Computed values

potassium palladium mercury chloride (K2PdHg2Cl8) (space group No. 12)
functional: GLLB-SC
theoretical minimum direct energy gap: 3.414 eV

stannite Cu2ZnSiTe4 (space group No. 121), under biaxial strain of +1.5% in the (110) plane
functional: r2SCAN
energy difference ΔE with respect to the unstrained lattice: 3.970 meV atom⁻¹
mean biaxial stress (tension positive): 1.611 GPa

ZnNi5 (space group Cmmm)
functional: rVV10
remark: without LO-TO splitting
ω_max(Γ): 274 1/cm

magnesium cadmium telluride (MgCd2Te3) (space group No. 9)
functional: HSE06
formation energy per atom: -0.73 eV per atom

Sr2Ti2Sb2OF2 (space group No. 139), under biaxial strain of +2.25% in the (001) plane
functional: PBEsol
remark: without LO-TO splitting
ω_max(Γ): 413 1/cm

Ti3Sn (space group Pm-3m)
functional: HSE06
remark: doubtful
⟨vF⟩: 2.222 10⁵ m/s

Ni-Ag-Cu-Al compound Ni2Ag2Cu3Al3 (space group No. 8), under an applied pressure of 6 GPa
functional: PBEsol
average volume per atom: 13.1 Å³/atom

B2S2O9 (space group No. 5), under an applied pressure of 3 GPa
functional: DD-RSH-CAM
theoretical minimum direct energy gap: 12.73 eV

Fe-Pt compound FePt5 (space group No. 65), FM ordering
functional: LDA
density of states N(E) averaged over approximately EF ± 0.4 eV: 1.027 states/eV per atom
spin polarisation in the vicinity of the Fermi level: -20.41 %
largest atomic spin magnetic moment: 3.136 μB

lutetium copper silicide (LuCu2Si) (space group No. 63)
functional: r2SCAN
density: 8.864 g cm⁻³
mean NN distance: 2.534 angstrom
lattice constant a: 3.931 angstrom
lattice constant b: 9.788 angstrom
unit cell dimension c: 6.430 angstrom
⟨dNN⟩ (Lu site, 17-fold coordination): 3.092 angstrom

HfMnIrRh (space group F-43m)
functional: PBEsol
elastic Debye temperature θD: 295.9 K

zirconium nickel silicide (ZrNi2Si2) (space group No. 139), +2% biaxial strain in (100), no Poisson relaxation
functional: rMS-RPBEl
density of states N(E) averaged over approximately EF ± 0.2 eV: 0.591 states/eV per atom